Calculated properties

## PrCuSi (P63/mmc)
r²SCAN results
density: 6.21 g/cm³
energy above competing phases: -38 meV/atom
states at Fermi level: 0.41 per eV per atom

## LiCe2Os (Fm-3m)
r2SCAN+rVV10 results
density: 9.31 g/cm³
cohesive energy: 4.72 eV/atom
states at Fermi level: 0.93 per eV per atom

## Th2Rh2In (P4/mbm)
r²SCAN results
density: 11.41 g/cm³
cohesive energy: 5.96 eV/atom
states at Fermi level: 0.56 per eV per atom

## LaNiSi (P4/nmm), no spin
r2SCAN+rVV10 results
density: 6.30 g/cm³
cohesive energy: 5.38 eV/atom
states at Fermi level: 0.676 per eV per atom

## NpSbTe (P4/nmm)
r²SCAN results
density: 9.12 g/cm³
energy above competing phases: -128 meV/atom
cohesive energy: 4.22 eV/atom
states at Fermi level: 0.18 per eV per atom

## PdAuSn2 (P-3m1)
r²SCAN results
density: 10.52 g/cm³
energy above competing phases: -9 meV/atom
cohesive energy: 3.81 eV/atom
states at Fermi level: 0.33 per eV per atom

## Cu3Au-type TaIr3
r²SCAN results
density: 21.24 g/cm³
energy above competing phases: -160 meV/atom
cohesive energy: 8.08 eV/atom
states at Fermi level: 0.28 per eV per atom
experiment: density = 20.6 g/cm³ (approximate)

## Ba2LaTaO6 (P21/c)
r²SCAN results
density: 7.08 g/cm³
energy above competing phases: -31 meV/atom
cohesive energy: 6.68 eV/atom

## MnAlSi (Fdd2)
r²SCAN results
density: 4.93 g/cm³
energy above competing phases: 61 meV/atom
cohesive energy: 4.09 eV/atom

## LiAlTe2 (P-4m2)
r2SCAN+rVV10 results
density: 4.10 g/cm³
cohesive energy: 3.40 eV/atom

## EuCu5 (P6/mmm)
r²SCAN results
density: 8.58 g/cm³
energy above competing phases: -40 meV/atom
cohesive energy: 3.72 eV/atom
states at Fermi level: 0.56 per eV per atom

## NdPt3Si (P4mm)
r²SCAN results
density: 13.77 g/cm³
energy above competing phases: -39 meV/atom
states at Fermi level: 0.50 per eV per atom